Cs2CuAgCrTe4 in No. 8 by HSE06 hybrid DFT => formation energy -0.62 eV per atom
Sc4IrCu2In in R-3m, neutral Ir vacancy, 32-atom cell, from the pure elements by PET-OMat-S (machine-learned potential) => E_form 2.90 eV